Simulation summary

| Crystal | Space group | Method | Volume [Å³/atom] |
|---|---|---|---|
| Zr₃IrAl₃Si₂ | P-62m | r²SCAN | 16.9 |